Simulation summary

According to PBE0-D3(BJ), the gas-phase reaction Nb(NEt2)5 + NH3 → Nb(NH2)(NEt2)4 + HNEt2 has a magnitude of the transition state's imaginary frequency of 1312 cm-1, a N-H distance in the transition state (breaking bond) of 1.283 Å, a Nb-N distance in the transition state (breaking bond) of 2.342 Å, a N-H distance in the transition state (forming bond) of 1.299 Å and a Nb-N distance in the transition state (forming bond) of 2.289 Å.
According to PBE0-D3(BJ), the gas-phase reaction PH2Et → PH3 + C2H4 has a magnitude of the transition state's imaginary frequency of 1363 cm-1, a C-H distance in the transition state (breaking bond) of 1.397 Å, a P-C distance in the transition state (breaking bond) of 2.485 Å and a P-H distance in the transition state (forming bond) of 1.684 Å.
At the PBE0-D3(BJ) level, the gas-phase reaction In(OEt) → In(OH) + C2H4 shows a magnitude of the transition state's imaginary frequency of 1296 cm-1, a C-H distance in the transition state (breaking bond) of 1.630 Å, a O-C distance in the transition state (breaking bond) of 1.615 Å and a O-H distance in the transition state (forming bond) of 1.106 Å.
At the PBE0-D3(BJ) level, the gas-phase reaction ZrCl3(OiPr) → ZrCl3(OH) + propene shows a magnitude of the transition state's imaginary frequency of 969 cm-1, a C-H distance in the transition state (breaking bond) of 1.201 Å, a O-C distance in the transition state (breaking bond) of 2.325 Å and a O-H distance in the transition state (forming bond) of 1.593 Å.